{"formula": "As₃CsO₈", "sg": "C2/c", "xc": "HSE", "calculated least direct gap [eV]": 4.65, "density [g/cm³]": 4.55, "energy above competing phases [meV/atom]": -47}